Computed values

- CH$_4$ adsorbed on the Ir(100) surface: RPBE//rev-vdW-DF2 (remark: the same calculation in rev-vdW-DF2 missed its lab check) adsorption energy (negative if bound) 0.11 eV
- adsorbed MoO$_2$Cl$_2$ on the Si-terminated tetragonal-phase MoSi$_2$(112) slab with a preadsorbed CH$_3$ coverage of 6.5 nm⁻², surface cell area 1.24 nm²: rev-vdW-DF2 (remark: this method missed its lab check on clean surfaces; the surface itself rearranges; the layer rearranges into a higher form than its reference, and a lower one may exist; it may split as it lands; the layer has a lower arrangement that the search missed; may include a further rebuilding of the surface) adsorption energy (negative if bound) -2.50 eV